crystal & space group & method & average volume per atom [Å³ per atom] \\
\hline
YGaInN3 & Cc, #9 & PET-MAD-S 1.6+D3(BJ) (machine-learned potential) & 14.5 \\